{"compound": "bare Ta(110)", "system": "ordered monolayer of the carboxylic acid C13H10O2 (R-COOH → RCOO* + ½ H2, R = biphenyl-4-yl)", "method": "r2SCAN+rVV10 on rev-vdW-DF2 geometries", "remark": "not checked against measurements; a small difference, which magnifies errors; at one density or more, a carboxylate has bent over, and binds through its carbon too", "reaction energy per added molecule (on going from 3.72 to 4.35 per nm², negative if favourable) [eV]": -4.0, "reaction energy per added molecule (on going from 4.35 to 5.21 per nm², negative if favourable) [eV]": -1.0}
{"compound": "bare RuAl(110)", "system": "ordered monolayer of the alkyne C10H18 (R-C≡CH → RCC* + ½ H2, R = octyl)", "method": "rev-vdW-DF2", "remark": "not checked against measurements; r2SCAN+rVV10's magnetism here may be an artefact; a small difference, which magnifies errors", "reaction energy per added molecule (on going from 3.19 to 3.99 per nm², negative if favourable) [eV]": -3.6, "reaction energy per added molecule (on going from 3.99 to 5.32 per nm², negative if favourable) [eV]": -2.2}